Simulation summary

We ran PBEsol on r2SCAN+rVV10 geometries on a freestanding HfO2 membrane with (111) faces and 5 cation layers, derived from the centrosymmetric Pbcn polymorph (Miller indices referred to a 4.9 × 5.7 × 5.2 Å cell, 1 HF adsorbed per 48 Å² surface cell on each side) (remark: not checked against measurements) and found that its surface energy (mean of both faces, relative to the crystal and free HF at 0 K) is 0.56 J/m2, its energy relative to the bulk monoclinic (P21/c) phase and free HF at 0 K is 302.0 meV per cation, its energy of the crystal that it was cut from relative to the bulk monoclinic (P21/c) phase is 133.1 meV per cation and its energy change from the bare film (per HF taken up, negative if favorable) is -2.429 eV.